{"formula": "Hf4MoSi4Ti", "sg": "P4/m", "xc": "PET-OMat-S (machine-learned potential)", "θD from elastic constants [K]": 430.1}
{"formula": "BeCd4S5", "sg": "I-4", "xc": "DFT-PBEsol", "θD from elastic constants [K]": 265.2}
{"formula": "FrLiMgTe2", "sg": "I-4m2", "xc": "DFT-PBEsol", "θD from elastic constants [K]": 162.5}
{"formula": "GeSi2Ti2V", "sg": "Cmmm", "xc": "DFT-PBEsol", "θD from elastic constants [K]": 423.4}
{"formula": "C2Zr3", "sg": "Immm", "xc": "DFT-PBEsol", "θD from elastic constants [K]": 553.5}
{"formula": "Sc6Se5S", "sg": "C2/m", "xc": "DFT-PBEsol", "θD from elastic constants [K]": 391.1}
{"formula": "Cd2HgTe6Zn3", "sg": "Cm", "xc": "PET-OMat-S+D3(BJ) (machine-learned potential)", "θD from elastic constants [K]": 171.9}
{"formula": "AgI2Rb", "sg": "I-4m2", "xc": "DFT-PBEsol", "θD from elastic constants [K]": 113.4}
{"formula": "Ag2HfZr", "sg": "Cmm2", "xc": "DFT (r2SCAN)", "θD from elastic constants [K]": 281.3}
{"formula": "Mg4O12TiZr3", "sg": "P-1", "xc": "rigid-ion Morse (force field)", "θD from elastic constants [K]": 688.0}
{"formula": "Ge2Nb2Ni", "sg": "C2/m", "xc": "DFT-PBEsol", "θD from elastic constants [K]": 426.5}
{"formula": "MoSn3Te10V", "sg": "Cm", "xc": "MACE-MPA-0 (machine-learned potential)", "θD from elastic constants [K]": 133.6}
{"formula": "AlCo2Mo", "sg": "P4/mmm", "xc": "DFT-PBEsol", "θD from elastic constants [K]": 588.2}
{"formula": "BiSc6Se3", "sg": "P21/m", "xc": "DFT-PBEsol", "θD from elastic constants [K]": 285.7}
{"formula": "Ge3Si5Ti4", "sg": "Cm", "xc": "PET-OMat-S (machine-learned potential)", "θD from elastic constants [K]": 521.2}
{"formula": "ClO4PU", "sg": "Cmcm", "xc": "DFT-PBEsol", "θD from elastic constants [K]": 333.8}